{"compound": "Ag2CdSiSe3Te", "space_group": "Cm", "method": "DFT-HSE06", "remark": "without LO-TO splitting", "highest-frequency Γ mode without LO–TO splitting [1/cm]": 410}
{"compound": "B2BaO6Sc", "space_group": "R-3", "method": "DFT-r2SCAN", "remark": "without LO-TO splitting", "highest-frequency Γ mode without LO–TO splitting [1/cm]": 1280}